Simulation summary

The (102) surface of gallium aluminum phosphide (Ga₃AlP₄) in I4̄2m was studied in r²SCAN+rVV10, where its γ_surf equals 1.1 J/m². Within r²SCAN+rVV10, the (112̄3) surface of magnesium mercury telluride (Mg₃HgTe₄) in R3m is found to have a γ_surf of 0.5 J/m². The (100) surface of double perovskite OsNd₂LiO₆ was studied in DFT-r2SCAN, where its γ_surf equals 1.2 J/m². The (001) surface of In3AsTe6 in P-1 was studied in r²SCAN+rVV10, where its γ_surf equals 0.1 J/m². The (512̄) surface of AsTeSe in C2/m was studied in r²SCAN+rVV10, where its γ_surf equals 0.3 J/m². The (110) surface of Tl₂Li₂GeTe₄ in Fmm2 was studied in DFT-r2SCAN, where its γ_surf equals 0.2 J/m². The (011) surface of WTlSbO₆ in Ima2 was studied in r²SCAN+rVV10 (remark: may be polar), where its γ_surf equals 1.1 J/m². Within r²SCAN+rVV10, the (11̄1) surface of Ta₃Ni₇ intermetallic in P1̄ (NM calculation) is found to have a γ_surf of 3.1 J/m². Within DFT-r2SCAN, the (123̄2) surface of vanadium molybdenum silicide (V₃Mo₃Si₂) in R32 is found to have a γ_surf of 3.0 J/m². Within DFT-r2SCAN, the (121) surface of zirconium silicide (Zr₃Si) in P4₂/n is found to have a γ_surf of 2.0 J/m². Within r²SCAN+rVV10, the (221) surface of lanthanum aluminum telluride (La₃AlTe₆) in Cmc2₁ is found to have a γ_surf of 0.5 J/m². The (212) surface of MnGaAl₂ intermetallic in P4₂/mnm was studied in DFT-r2SCAN, where its γ_surf equals 1.4 J/m². Within DFT-r2SCAN, the (0001) surface of barium gallium oxide (BaGa₂O₄) in P6₃ is found to have a γ_surf of 1.0 J/m². The (110) surface of Ti₆CN₂ in P4₂/mnm was studied in DFT-r2SCAN, where its γ_surf equals 2.7 J/m². The (010) surface of Rb4P2Se9 in C2/c was studied in r²SCAN+rVV10, where its γ_surf equals 0.2 J/m². Within DFT-r2SCAN, the (101) surface of orthorhombic AlPdY is found to have a γ_surf of 1.2 J/m². The (011̄3) surface of La₂SeS₂ in P3̄m1 was studied in r²SCAN+rVV10, where its γ_surf equals 0.8 J/m². The (312) surface of calcium beryllium telluride (CaBe₂Te₃) in Imm2 was studied in DFT-r2SCAN, where its γ_surf equals 0.3 J/m². The (110) surface of EuNa₂GeS₄ in I4̄2m was studied in DFT-r2SCAN (remark: may be polar), where its γ_surf equals 0.7 J/m². Within r²SCAN+rVV10, the (010) surface of Bi3VO7 in P-1 (remark: perhaps lowered by a distortion) is found to have a γ_surf of 0.5 J/m². Within r²SCAN+rVV10, the (101̄3) surface of BaGeTeO₆ in P6̄c2 is found to have a γ_surf of 1.1 J/m². The (211) surface of Pd₂AgBi intermetallic in Fm3̄m was studied in DFT-r2SCAN, where its γ_surf equals 1.0 J/m². Within DFT-r2SCAN, the (331) surface of Co₂RuGa intermetallic in Fm3̄m is found to have a γ_surf of 2.2 J/m². Within DFT-r2SCAN, the (100) surface of zirconium silicide (Zr₃Si₂) in P4/mbm is found to have a γ_surf of 2.2 J/m².